DFT results

According to r²SCAN, CaAgAuAl2 (Imm2) has a states at the Fermi level per eV per atom of its element (Ca 3d) of 0.46, a states at the Fermi level per eV per atom of its element (Ag 4d) of 0.070, a states at the Fermi level per eV per atom of its element (Au 5d) of 0.084 and a states at the Fermi level per eV per atom of its element (Al 3p) of 0.53.
According to r²SCAN, Sc₄NbRh₅ (P4/mmm) has a colour CIELAB (L*) of 74, a colour CIELAB (a*) of 5, a colour CIELAB (b*) of 15 and a colour CIELAB (C*) of 16.
According to r²SCAN+rVV10, Rb₃Pa₂UAs₆ (C2/m) has an electron mass (along a) of 11 m_e and an electron mass (along b) of 11 m_e.
According to HSE06, Sr5(O2)(PO4)3 (P63/m) has a calculated band gap of 0.0 eV.
At the r²SCAN level, Sr2CuAg2 (C2/m) shows an interband ε2 (0.5 eV) of 67, an interband ε2 (0.75 eV) of 40, an interband ε2 (1 eV) of 26, an interband ε2 (1.25 eV) of 20, an interband ε2 (1.5 eV) of 15 and an interband ε2 (2 eV) of 9.6.
According to r²SCAN+rVV10, SrEuBr₂F₂ (P4mm) has a volume of 21 Å³/atom.
According to r²SCAN, YMgZn (Pnma) has a permittivity at 633 nm (ε1) of 0.92 and a permittivity at 633 nm (ε2) of 14.
According to r²SCAN, Al₃RhS₆ (R3̄) has a mean Bader basin volume (Al) of 4.6 Å³, a mean Bader basin volume (Rh) of 14.2 Å³ and a mean Bader basin volume (S) of 24.6 Å³.